Simulation summary

[optPBE-vdW] orthorhombic CrPd3 (No. 69), neutral oxygen interstitial, 32-atom cell, Pd-rich growth conditions (remark: doubtful: it includes the strain energy of another functional's geometry): defect formation energy = -0.21 eV
[PBEsol] orthorhombic Ti6CoNi2Pd3 (No. 65): bulk modulus = 176 GPa
[MACE-MPA-0 (machine-learned potential)] monoclinic Y6CoNiTe2 (No. 6): bulk modulus = 53 GPa
[PBEsol] Sn2Ge5 (P-1), Sb substituting for Ge (site 2 of 5), 1 in 20: density of states within about 0.4 eV of the Fermi level = 0.180 states/eV per atom
[r²SCAN+D3(BJ)-ATM] tetragonal Sr2PdIn2Sn4 (No. 139), (101) face, 22.7 Å thick layer: density of states within about 0.2 eV of the Fermi level = 0.400 states/eV per atom
[r²SCAN+SOC] hexagonal ordered Hf0.5Zr0.5As0.5P0.5 (No. 186), substitutional selenium on the phosphorus site, 1 of 8 replaced: density of states within about 0.4 eV of the Fermi level = 0.279 states/eV per atom
[PBEsol] tetragonal Sr5MgIn4 (No. 123): lowest optical phonon at the zone centre (negative if imaginary) = 36.82 cm⁻¹
[HSE06] NiCu2Sn4 (C2/m), (010) surface, 8.2 Å film (remark: doubtful: it includes the strain energy of another functional's geometry): surface energy = 0.86 J/m2
[PBEsol] Nb4Au (C2/m), (001) surface, 21.7 Å film: surface energy = 2.38 J/m2
[r2SCAN] tetragonal BaCa2Mg (No. 123), (110) face, 11.1 Å thick layer: mean distance to the nearest neighbour = 3.562 Å, distance between the film's outermost nuclei = 9.382 Å, shortest distance between two atoms = 3.332 Å
[DD-r²SCANH] monoclinic Mg3Cd3S4Te2 (No. 8), neutral magnesium interstitial, 36 atoms/cell: net spin moment of the cell = 0.000 μB, largest spin moment on one atom = 0.000 μB
[HSEsol] hexagonal Hf6Zr2Mn (No. 189), substitutional yttrium on the zirconium site, 1 of 6 replaced: density of states within about 0.4 eV of the Fermi level = 0.893 states/eV per atom
[WC] tetragonal Sc3Cu2Al (No. 123), (101) face, 9.2 Å thick layer (remark: doubtful: it includes the strain energy of another functional's geometry): surface energy = 1.91 J/m2
[HSE06] tetragonal TiTaWRu (No. 99), (110) face, 13.3 Å thick layer: work function = 4.60 eV
[BLYP+SOC] orthorhombic Mg3Y2Co2 (No. 65), (100) face, 3.7 Å thick layer: net moment = 0.24 μB/atom
[r2SCAN] monoclinic Li2MnTeO6 (No. 5), neutral lithium interstitial, 30 atoms/cell: net spin moment of the cell = 8 μB, largest spin moment on one atom = 2.465 μB
[HSE06+D3(BJ)] triclinic BiTeSe4 (No. 2): calculated band gap = 0.00 eV
[r²SCAN+rVV10] Ba3SiI2 (Fddd), As substituting for Si, 1 in 4: calculated widest gap near the Fermi level = 0.232 eV, calculated gap between filled and empty levels = 0.000 eV
[r2SCAN] tetragonal BaAl2Te4 (No. 125), (101) face, 5.2 Å thick layer: electron affinity = 2.86 eV
[PBEsol] L12 Fe3Pt, (311) face, 6.6 Å thick layer: work function = 4.59 eV
[PBEsol] vacancy-ordered double perovskite Rb2SnCl6, substitutional barium on the rubidium site, 1 of 8 replaced: substitution energy = -1.57 eV
[HSE06+D3(BJ)] At2Br (C2) (remark: doubtful): hole mass (harmonic mean over directions) = 0.585 m_e
[HSE06] CrIr2Zn (P4/mmm), neutral H interstitial, 32-atom cell: density of states within about 0.4 eV of the Fermi level = 0.451 states/eV per atom
[optB88-vdW] monoclinic CuNb2Se6 (No. 12), 2D form, 2-layer: density of states within about 0.2 eV of the Fermi level = 0.368 states/eV per atom